Calculated properties

| crystal | symmetry | case | functional | remark | result |
|---|---|---|---|---|---|
| BaBi$_{4}$O$_{6}$Cl$_{2}$ | I4/mmm, No. 139 | neutral O-site vacancy (next to 4 Bi), 26-atom supercell | r²SCAN+D3(BJ) | - | average outward displacement of the defect's nearest neighbors -0.022 Å; maximum host-atom displacement Δr$_{max}$ 0.296 Å |
| In2Ga5P3Sb4 | Cm | O substituting for P (next to 4 In), 1 in 9 | PBEsol | doubtful: it includes the strain energy of another functional's geometry | substitution energy E$_{sub}$ -0.89 eV |
| Pt$_{2}$SnBi | P$\bar{6}$m2, No. 187 | - | SevenNet-l3i5 (machine-learned potential) | - | stiffness matrix element C44 28.13 GPa; Poisson's ratio (Voigt–Reuss–Hill average) 0.394; longitudinal wave speed c$_{L}$ in a polycrystal 3.359 km/s; polycrystalline shear wave velocity 1.403 km/s; θ$_{D}$ from the mean sound velocity 167.4 K |
| ordered MgS$_{0.2}$Te$_{0.8}$ | I$\bar{4}$m2, No. 119 | - | HSE06 | - | volume per atom 31.2 A^3/atom |